r2SCAN+rVV10 run on one Sb atom adsorbed on (2×1)-O/Mo(110) with 1/2 ML O at 3-fold hollow sites, reacted surface configurations included (remark: this method missed its lab check; it reacts with the surface, and a lower structure may well be missing) finished: adatom binding energy Eb, free-atom reference (positive = bound) = 3.31 eV
RPBE run on single Sn adatom on bare C54-TiSi2(001), without surface reaction (remark: the same calculation in r2SCAN+rVV10 missed its lab check; the thin slab distorts; the surface is metastable, as it has a lower form) finished: adatom binding energy Eb, free-atom reference (positive = bound) = 3.32 eV